DFT results

| crystal | symmetry | case | method | remark | work function [eV] |
|---|---|---|---|---|---|
| FePt4Pd | - | (101) film, about 11 Å thick | DFT (PBEsol) | - | 5.2 |
| Au6In3Sb2(001) slab | P2_1/c | film 4.9 angstroms in thickness | rev-vdW-DF2 | doubtful: the cells may differ in a second way, such as a distortion that only some of them made, so their differences needn't come from the stated change | 4.6 |
| Ru4Rh(10-10) slab | P-3m1 | film 9.3 angstroms in thickness | WC | - | 4.9 |
| V5Mo(100) slab | Cmmm | film 4.2 angstroms in thickness | DFT (PBEsol) | - | 4.7 |
| Sc2ZrIn(100) slab | I-4m2 | film 4.3 angstroms in thickness | DFT-LDA | - | 2.7 |
| NbMo6(10-10) slab | R-3 | film 6.8 angstroms in thickness | DFT (r2SCAN) | - | 4.4 |
| YRuSn2 | Cmcm | (001) surface, 14.7 Å film | MS0 | - | 4.0 |
| ReGaSi(110) slab | P4/nmm | film 9.0 angstroms in thickness | DFT (PBEsol) | doubtful | 4.5 |
| CoPdP | P4/nmm | (100) surface, 5.3 Å film | r2SCAN+rVV10 | - | 4.9 |
| InGa2Te4(101) slab | I-42m | film 16.3 angstroms in thickness | vdW-DF3-opt1 | - | 5.2 |
| Mg4Pd5Au(110) slab | P4/mmm | film 6.8 angstroms in thickness | HSE03 | - | 4.3 |
| SrCoNi2 | R-3m | (11-20) surface, 6.0 Å film | DFT-LDA | - | 3.4 |
| RuNiGeSi(100) slab | P2_1 | film 13.9 angstroms in thickness | DFT (PBEsol) | - | 4.3 |
| LiNi2Si | Fm-3m | (110) surface, 9.7 Å film | optB86b-vdW | - | 4.1 |
| Hf4Se(100) slab | I-42d | film 16.5 angstroms in thickness | DFT (r2SCAN) | - | 3.2 |
| Ni5Ge | - | thin (100)-oriented layer, thickness of about 11 Å, with substitution of the outermost Ni by Co | HISS | doubtful | 4.1 |
| HfTaS2Se2 | P2/m | 2D slab, N = 2 layers | r2SCAN+D3(BJ) | doubtful | 5.1 |
| Hf3TiS4Se4 | - | Cl substituting for S (site 4 of 4) in a sheet, 1 in 12 | DFT (PBEsol) | doubtful | 5.2 |
| TaMo3S4Se4 | Pm | sheet, 1 layer | r2SCAN+D3(BJ) | doubtful | 5.6 |
| TaAlSi | - | thin (0001)-oriented layer, thickness of about 11 Å, with substitution of the outermost Al by In | MS0 | - | 4.2 |
| SrCaPdGa | Amm2 | (110) surface, 10.7 Å film | DFT (r2SCAN) | - | 3.0 |
| PtBiSe(001) slab | P2_13 | film 12.9 angstroms in thickness | DFT (PBEsol) | - | 4.4 |
| Sc6ZnAl5 | Cmmm | (010) surface, 14.2 Å film | hybrid DFT (HSE06) | - | 3.7 |
| Co3Pt2Al | - | thin (110)-oriented layer, film thickness ca. 8 Å, Miller indices {110} in the underlying tetragonal lattice, Mn substitution at the outermost Al positions | hybrid DFT (HSE06) | doubtful | 4.7 |
| EuFe2Si2(101) slab | I4/mmm | film 10.9 angstroms in thickness | hybrid DFT (HSE06) | doubtful | 4.6 |
| MgYPt2 | - | (110) film, about 7 Å thick, with Cd for the outermost Mg | DFT (PBEsol) | - | 4.0 |
| Zr3Ti2Ag(110) slab | P4/mmm | film 8.7 angstroms in thickness | mTASK | - | 3.3 |
| TaCu2Al(110) slab | P4/mmm | film 10.1 angstroms in thickness | DFT (r2SCAN) | - | 4.4 |
| BaTiBi3(10-10) slab | P6_3/mmc | film 13.0 angstroms in thickness | DFT (r2SCAN) | - | 3.6 |
| Nb4Mo | - | thin (110)-oriented layer, slab thickness ca. 10 Å, Miller indices {310} referred to the underlying cubic lattice | AM05 | - | 3.2 |
| Sc3AsS2(10-10) slab | P-3m1 | film 6.4 angstroms in thickness | DFT (r2SCAN) | - | 3.8 |
| Ni2Ga2Al | - | (11-20) film, about 8 Å thick (on the ordered crystal's own axes), with Sn for the outermost Al | DFT (r2SCAN) | - | 4.7 |